Simulation summary

DFT (LDA) predicts that MnFe2Sn3 (Cmmm) has a density of states within about 0.2 eV of the Fermi level of 0.863 states/eV per atom, a spin polarisation near the Fermi level of -16.62 % and a largest spin moment on one atom of 2.385 μB.
DFT-PBEsol predicts that tetragonal TbPtAs (P4₂/mmc) has a net magnetic moment of 1.97 μB per atom.
GFN1-xTB (tight binding) predicts that orthorhombic ordered AgCl₀.₅I₀.₂₅Br₀.₂₅ (Ama2) has a bulk modulus of 38 GPa.
DFT-PBEsol predicts that tetragonal Ni₄BSi (P4/mmm) has a density of states within about 0.2 eV of the Fermi level of 0.330 states/eV per atom.
MACE-MPA-0 (machine-learned potential) gives monoclinic Mg₂Ru₃O₈ (C2/m) (remark: doubtful: the cell is unstable against strain in DFT) a shear modulus (Hill average) of 35.12 GPa, a Young's modulus (Hill average) of 95.04 GPa, a Poisson's ratio (Hill average) of 0.353, a longitudinal speed of sound in a polycrystal of 5.379 km/s, a transverse speed of sound in a polycrystal of 2.564 km/s and an elastic Debye temperature of 380.7 K.
MACE-MPA-0 (machine-learned potential) predicts that triclinic Co₉AgCu₂ (P1̄) ((001) plane strained biaxially by -1%) has a volume of 11.6 Å³ per atom.
PET-MAD-S 1.6 (machine-learned potential) predicts that rhombohedral Ag₃NO₃Se (R3c) (+1.5% [11̄00] uniaxial strain) has a volume of 14.9 Å³ per atom.
DFT-PBEsol gives TiFeSi (P63/mmc) a theoretical band gap of 0.00 eV.
OFR2 gives tetragonal ordered SrZn₂Ge₀.₅Si₁.₅ (P4̄m2) ((001) plane strained biaxially by +2%) a volume of 19.5 Å³ per atom.
WC predicts that SrCu (P63/mmc) has a formation energy of -0.06 eV per atom.
r2SCAN+rVV10 gives orthorhombic PbS (Cmcm) a mean electron effective mass of 0.25 electron masses. In experiments on PbS (halite, Fm-3m), the electron mass is 0.16 m_e.
DFT (r2SCAN) predicts that orthorhombic In₄Co (Ibam) (using the Mg₄Co cell parameters) (remark: doubtful) has a density of states within about 0.2 eV of the Fermi level of 0.418 states/eV per atom, a spin polarisation near the Fermi level of 0.13 % and a largest spin moment on one atom of 1.352 μB.
DFT (r2SCAN) gives cubic NpCo₂ (Fd3̄m) ((001) plane strained biaxially by +0.75%) (remark: doubtful) a theoretical band gap of 0.00 eV.
hybrid DFT (HSE06) predicts that orthorhombic AlZrSc₅Sn (Amm2) has a formation energy of -0.37 eV per atom.
DFT (r2SCAN) gives hexagonal YCo (P6₃/mmc) a density of 5.901 g/cm³, a mean distance to the nearest neighbour of 2.578 Å, a lattice constant a of 4.604 Å, a lattice constant c of 4.532 Å and a mean distance from the Co site to its 2 nearest neighbours of 2.266 Å.
MACE-MPA-0 (machine-learned potential) predicts that cubic Nb (Fm3̄m) (remark: doubtful: the cell is unstable against strain in DFT) has an elastic constant C11 of 73.90 GPa, an elastic constant C12 of 251.0 GPa and an elastic constant C44 of -61.99 GPa.
DFT-PBEsol gives ZnGd3O (R-3m) (on the lattice of MgGd3O) a mean distance to the nearest neighbour of 2.607 Å and a mean distance from the Zn site to its 12 nearest neighbours of 3.406 Å.
DFT (r2SCAN) predicts that orthorhombic Au₂GeTe₃ (Imm2) has a density of 7.722 g/cm³, a mean distance to the nearest neighbour of 2.670 Å, a lattice constant a of 4.504 Å, a lattice constant b of 13.12 Å, a lattice constant c of 6.182 Å and a mean distance from the Au site to its 4 nearest neighbours of 2.715 Å.
HSE06+D3 gives monoclinic HI₃ (P2₁/m) (pressure: 6 GPa) a lattice constant a of 5.357 Å, a lattice constant b of 3.904 Å, a lattice constant c of 10.63 Å, a density of 5.816 g/cm³, a mean distance to the nearest neighbour of 2.141 Å and a shortest distance from I to its first shell of neighbours of 1.631 Å.
DFT (LDA) predicts that rhombohedral Li₅HF₄ (R3̄m) ((0001) plane strained biaxially by +4.5%) has a volume of 8.2 Å³ per atom.
PET-OMAD-S (machine-learned potential) predicts that tetragonal MgPd₅Al₄ (P4/mmm) has a bulk modulus of 133 GPa.
HSE12s gives Ti2FeN (P63/mmc) a theoretical band gap of 0.00 eV.
PET-OMat-S (machine-learned potential) gives cubic UPt₄Cu (F4̄3m) a bulk modulus of 184 GPa.
DFT-PBEsol predicts that Re3Fe3Ga2 (Pmmm) (on the lattice of Mn3Fe3Ga2) has a mean distance to the nearest neighbour of 2.462 Å and a mean distance from the Re site to its 12 nearest neighbours of 2.557 Å.
HSEsol gives orthorhombic LuVPO (Pmma) ((100) plane strained biaxially by -1%) a theoretical band gap of 1.04 eV.
DFT-PBEsol predicts that cubic V₆PdGa (Pm3̄) has a formation energy of -0.18 eV per atom.
MS1 predicts that tetragonal ScMnAu₂ (P4/mmm) (remark: not the ground state) has a density of states within about 0.2 eV of the Fermi level of 0.571 states/eV per atom, a mean Fermi velocity of 6.187 10⁵ m/s, a spin polarisation near the Fermi level of 0.39 % and a largest spin moment on one atom of 4.196 μB.
DFT-PBEsol gives FeCSi (C2/m) (on the lattice of FeBSi) a net magnetic moment of 0.13 μB per atom.
hybrid DFT (HSE06) predicts that tetragonal FeRuPt₄Ni₄ (P4mm) has a net magnetic moment of 0.87 μB per atom.
r2SCAN+D3(BJ) gives monoclinic Sn₂VSe₅S (Cm) a density of 5.475 g/cm³, a mean distance to the nearest neighbour of 2.568 Å, a lattice constant a of 13.77 Å, a lattice constant b of 3.678 Å, a lattice constant c of 8.832 Å and a β of the conventional cell of 104.1 °.
optB88-vdW predicts that Ba3Ag2Bi4 (C2/m) has a density of states within about 0.2 eV of the Fermi level of 0.297 states/eV per atom.
DFT (r2SCAN) predicts that orthorhombic Ca₄Ir₂NiPtN₄ (Fmmm) has a density of states within about 0.4 eV of the Fermi level of 0.336 states/eV per atom.